* gamma-WO$_{3}$ (0 0 1) surface, on: cation, u: W 0: r2SCAN+U with 0 eV on W adsorption energy of H$_{2}$O at a cation site -0.99 eV, adsorption energy of NH$_{3}$ at a cation site -1.29 eV, adsorption energy difference (H$_{2}$O minus NH$_{3}$) at a metal or metalloid cation site 0.30 eV